First-principles data

Formula  Symmetry  Case  Theory  Remark  Result  measured
AsGdOZn  P4/nmm  -  Boltzmann equation in r2SCAN  without scattering by spins  ratio of the best direction's lattice thermal conductivity to the worst's at 300 K by the Boltzmann equation in r2SCAN 2.80; lattice thermal conductivity in its worst direction at 300 K by the Boltzmann equation in r2SCAN 2.76 W/(m K); mean lattice thermal conductivity at 300 K by the Boltzmann equation in r2SCAN 6.07 W/(m K)  -
ISbSe  Pnma  (102) face  r2SCAN+rVV10  -  surface energy 0.25 J/m2  -
Te₂Y₃  R3̄m  -  r²SCAN  -  volume 31.1 Å³/atom  -
Sr2Ca2Bi2O  I4/mmm  -  r²SCAN  -  calculated band gap 1.16 eV  -
GaNb₅Sb₂  I4/mcm  -  r²SCAN  -  formation energy -0.39 eV/atom  -
BCV₂  Cmcm  -  PBEsol  -  net magnetic moment 0.00 μB/atom  -
AlCuSe₄Zn₂  I4̄2m  -  an optimally tuned hybrid (PBE-based)  -  tuned share of exact exchange at short range 35.0 %; spread of the Wannier function that it's tuned on 2.85 Å²  -
LaNaSe₄  P4/nbm  -  strained cells' stresses (r2SCAN+rVV10)  -  longitudinal modulus, as AMSET was given it 69 GPa  -
Li2SrSiTe4  I-42m  temperature: 300, mass of: Li, mass: 1.0  Boltzmann equation in r2SCAN, with Li's mass set to 1  -  share of the lattice thermal conductivity that is tunnelling between modes at 300 K by the Boltzmann equation in r2SCAN, with one element's mass changed 5.61 %; share of the heat-carrying phonons' scattering that is by four-phonon collisions at 300 K by the Boltzmann equation in r2SCAN, with one element's mass changed 13.6 %; free path beyond which half of the heat is carried at 300 K by the Boltzmann equation in r2SCAN, with one element's mass changed 15.3 nm; lattice thermal conductivity along a at 300 K by the Boltzmann equation in r2SCAN, with one element's mass changed 1.58 W/(m K); lattice thermal conductivity along b at 300 K by the Boltzmann equation in r2SCAN, with one element's mass changed 1.58 W/(m K); lattice thermal conductivity along c at 300 K by the Boltzmann equation in r2SCAN, with one element's mass changed 1.12 W/(m K)  -
Cd₃SeTe₂  Cc  temperature: 300  Boltzmann equation in r2SCAN+rVV10  -  mean lattice thermal conductivity at 300 K by the Boltzmann equation in r2SCAN 3.40 W/(m K); lattice thermal conductivity in its worst direction at 300 K by the Boltzmann equation in r2SCAN 3.05 W/(m K); ratio of the best direction's lattice thermal conductivity to the worst's at 300 K by the Boltzmann equation in r2SCAN 1.19; mean width of the phonons, as a share of their frequency, at 300 K by the Boltzmann equation in r2SCAN 3.50 %; share of the lattice thermal conductivity that is tunnelling between modes at 300 K by the Boltzmann equation in r2SCAN 4.45 %  -
Sc₆Te₂Zn  P6̄2m  (112̄0) face  r²SCAN  -  surface energy 1.05 J/m2  -
Al₆MoTi  P4/mmm  -  r²SCAN  -  density 4.19 g/cm³; energy above competing phases -1 meV/atom; cohesive energy 4.38 eV/atom; states at Fermi level 0.22 per eV per atom  -
GeHg₂Te₄  I4̄  -  r2SCAN+D4  -  density 7.09 g/cm³; energy above competing phases -15 meV/atom  -
LuO₃Tl  P6₃cm  -  HSE06  -  calculated least direct gap 2.40 eV; density 9.89 g/cm³; energy above competing phases 28 meV/atom  -
AlGaTe₄Zn  I4̄  -  Boltzmann equation in r2SCAN  -  share of the lattice thermal conductivity that is tunnelling between modes at 300 K by the Boltzmann equation in r2SCAN 0.67 %; ratio of the best direction's lattice thermal conductivity to the worst's at 300 K by the Boltzmann equation in r2SCAN 1.11; lattice thermal conductivity in its worst direction at 300 K by the Boltzmann equation in r2SCAN 6.06 W/(m K); mean width of the phonons, as a share of their frequency, at 300 K by the Boltzmann equation in r2SCAN 0.85 %; mean lattice thermal conductivity at 300 K by the Boltzmann equation in r2SCAN 6.28 W/(m K); mean lattice thermal conductivity in r2SCAN at 300 K in grains of 50 nm 2.4 W/(m K)  -
Mo₃Nb₄W₂  P3̄m1  (101̄6) face  r²SCAN  -  surface energy 3.16 J/m2  -
Ti8C3N4  P4332  -  r2SCAN+rVV10  -  density 5.09 g/cm³; energy above competing phases -24 meV/atom; cohesive energy 7.05 eV/atom; states at Fermi level 0.30 per eV per atom  -
AlO₃Y perovskite  -  -  Boltzmann equation in the hybrid HSE06  -  share of the lattice thermal conductivity that is tunnelling between modes at 300 K by the Boltzmann equation in HSE06 5.56 %; ratio of the best direction's lattice thermal conductivity to the worst's at 300 K by the Boltzmann equation in HSE06 1.24; lattice thermal conductivity in its worst direction at 300 K by the Boltzmann equation in HSE06 9.56 W/(m K); mean width of the phonons, as a share of their frequency, at 300 K by the Boltzmann equation in HSE06 1.58 %; mean lattice thermal conductivity in HSE06 at 300 K 10.9 W/(m K)  thermal conductivity 11 W/(m K) (orthorhombic)
RuSi₂Sr  P2₁/m  (101) face  r²SCAN  -  surface energy 1.21 J/m2  -
Al₂LiPd  Fm3̄m  -  phonons alone in r2SCAN, at 300 K  -  mean free path of electrons at 300 K in r2SCAN, with any correction for spin-orbit coupling 19.9 nm; phonon-limited resistivity at 300 K 5.80 μΩ cm  -
S₃Sc₂  Fddd  -  r²SCAN  -  electronic permittivity by r2SCAN 7.08  -
Cu₃SSe₂TaTe  Cm  -  r2SCAN+rVV10  -  lattice thermal conductivity in its best direction at 300 K by the Boltzmann equation in r2SCAN 5.40 W/(m K)  -
BaZrTe3  Pnma  -  HSE06  -  net magnetic moment 0.00 μB/atom  -
luzonite-type InGa3P4  P-43m  -  HSE06  -  net magnetic moment 0.00 μB/atom  -